DFT results

compound  symmetry  theory  mean atomic volume [Å3/atom]
GaCu₂Sc₃  #164  r2SCAN  17.6